First-principles data

At the HISS level, Cs4RuO4 [C2/m] shows a highest spin magnetic moment among all atomic sites of 1.210 μ_B.